Simulation summary

Q: What does r2SCAN+rVV10 give for SmOI [R-3m]?
A: The formation energy is -2.9 eV per atom.

Task: estimate the DFT (r2SCAN) result for Mg₂NbN₃ [Cm].
Answer: formation energy -1.2 eV per atom

Task: estimate the hybrid DFT (HSE06) result for Zn₂Al₃Sb₃Se₂ [Imm2].
Answer: formation energy -0.5 eV per atom

Task: estimate the r2SCAN+rVV10 result for Li2InBr3 [Cmcm].
Answer: formation energy -1.4 eV per atom

Task: estimate the r2SCAN+rVV10 result for Pb₂BiI [I4₁/amd] (nonmagnetic calculation).
Answer: formation energy -0.2 eV per atom

Q: What does DFT (r2SCAN) give for RbBeB₃N₄ [Pmm2]?
A: The formation energy is -1.2 eV per atom.

Task: estimate the DFT (r2SCAN) result for K2NaBP2 [Immm].
Answer: formation energy -0.5 eV per atom

Task: estimate the DFT (r2SCAN) result for Sc₂Zr₄TiIr₃ [P4/mbm].
Answer: formation energy -0.7 eV per atom

Task: estimate the DFT (r2SCAN) result for ZrNb₅ [P4/mmm].
Answer: formation energy 0.0 eV per atom

Task: estimate the r2SCAN+D4 result for Zr₄O₂N₃F₃ [P1].
Answer: formation energy -3.1 eV per atom

Q: What does DFT (PBEsol) give for osarsite (OsAsS) [P2₁/c]?
A: The formation energy is -0.4 eV per atom.

Experimentally, SnS (Pnma) has a formation enthalpy of -100 kJ/mol (298 K).
Task: estimate the r2SCAN+rVV10 result for SnS [P6₃mc].
Answer: formation energy -0.4 eV per atom

Q: What does r2SCAN+rVV10 give for RaPdPb [P2₁3]?
A: The formation energy is -0.6 eV per atom.

Task: estimate the DFT (r2SCAN) result for W₄ReP₅ [P-6m2].
Answer: formation energy -0.4 eV per atom

Q: What does r2SCAN+rVV10 give for Na₄BaBi₂Te [P4/mmm]?
A: The formation energy is -0.8 eV per atom.

When NaHSe (II, R-3m) is measured, the formation enthalpy is -0.4018 eV/atom.
Task: estimate the r2SCAN+rVV10 result for NaHSe [P2₁/m].
Answer: formation energy -0.7 eV per atom